Calculated properties

1. TiAl3-type Pd3In [I4/mmm], +3.6% shear strain between [100] and [001]: SOGGA reflectance at 589 nm 63.10 %, index of refraction at 589 nm 2.460, optical constant k at λ = 589 nm 3.833, index of refraction at 193 nm 1.432, optical constant k at λ = 193 nm 1.434
2. rhombohedral NaRuS₃ [R-3, No. 148]: r2SCAN (remark: doubtful: the cells may differ in a second way, such as a distortion that only some of them made, so their differences needn't come from the stated change) reflectance at 589 nm 30.69 %, index of refraction at 589 nm 2.705, optical constant k at λ = 589 nm 1.373, index of refraction at 193 nm 1.724, optical constant k at λ = 193 nm 1.265